Computed values

Ag4 K1 O4 Sc1 (space group I-4m2), under 20 GPa pressure by r²SCAN → theoretical VBM–CBM gap 1.43 eV
CoNi4Si10 (space group R-3m), -3% uniaxial strain along [0001], other dimensions held by PBE → theoretical VBM–CBM gap 0.00 eV
As1 Mn1 Se3 (space group C2/m) by HSE06 → theoretical VBM–CBM gap 0.00 eV
Be3 Na2 S4 (space group P-6m2) by HSE06@PBE → theoretical VBM–CBM gap 3.46 eV
rhombohedral BaTiO3 (space group R3m) by GW (G0W0@PBE) → theoretical VBM–CBM gap 3.80 eV [experimental value: BaTiO3 (P4mm): band gap = 3.3 eV (n-type)]
C1 Hf1 Mo2 N2 (space group P3m1) by PBEsol → theoretical VBM–CBM gap 0.00 eV
Cu1 Rh1 (space group Cmmm), under 12 GPa pressure by r²SCAN → theoretical VBM–CBM gap 0.00 eV
Li12 Mn4 O11 S1 (space group Amm2), under biaxial strain of +3% in the (010) plane, other dimensions fixed by PBEsol (remark: not the ground state) → theoretical VBM–CBM gap 0.00 eV